Calculated properties

formula	symmetry	method	remark	computed excess of the least direct gap over the band gap in TASK [eV]
Li2RaZn2O4	C2/m	TASK	-	0.00
Ag4Al2Si3O10	Pmm2	TASK	-	0.15
LiBF4 (lithium fluoroborate)	P3_121	TASK	-	0.02
YF3 (yttrium trifluoride)	P6_3/mmc	TASK	-	0.11
Li4TiO4 (lithium orthotitanate)	Cmcm	TASK	-	0.00
NaF(BF4)	P-1	TASK	-	0.00
ZnSc2O4 spinel	-	TASK	-	0.00
ordered K0.5Na0.5BeF3	C2/c	TASK	-	0.00
TmAgTe2	P3m1	TASK	4f levels left out	0.70
LiAg2SO4	I4/mmm	TASK	-	0.00
Li2BaGeS4	I-42m	TASK	-	0.00
Ra2YPaO6	Fm-3m	TASK	-	0.03
Li3VS4	I-42m	TASK	-	0.17
monoclinic sodium yttrium chloride	P2_1/c	TASK	-	0.05
MgCN2 (magnesium carbodiimide)	R-3m	TASK	-	1.12
CaB2O4 (calcium metaborate)	C2	TASK	-	0.06
elpasolite Rb2NaAlF6	Fm-3m	TASK	-	0.00
Pt3BrCl5	Cm	TASK	-	0.26
ferruccite (NaBF4)	Cmcm	TASK	-	0.25
Y3Au3Sb4	I-43d	TASK	-	0.09
B2O3	Fdd2	TASK	-	0.17
RaBa3Ta2O9	P321	TASK	-	0.02
KGaF4	I-42m	TASK	-	0.08
LiBS3	Aea2	TASK	-	0.00
Cs3Ag3Bi2	R-3m	TASK	-	0.36
Na2BF3(BF4)2	P1	TASK	-	0.03
Cs2NiAs2	Cmcm	TASK	-	0.15
CaYAlO4	Aem2	TASK	-	0.00
KTlTe2	I-4	TASK	-	0.11
CsRbPtAs2	Cmcm	TASK	-	0.07
vacancy-ordered double perovskite cesium hexaiodoplatinate	-	TASK	-	0.03
Li2CdSiO4	Pmn2_1	TASK	-	0.26